Computed values

hybrid DFT (HSE06) run on LiLu2NbO6 in P21/c, +0.8% biaxial strain in the (010) plane finished: maximum first-shell Lu–neighbour separation r_max = 2.783 Å, out-of-plane strain normal to (010) = -0.475 %